First-principles data

Q: What does HSE06+D3(BJ) give for HfSe6SnZr (space group P312, trigonal) (-1.5% biaxial strain parallel to (0001))?
A: The calculated band gap is 0.44 eV.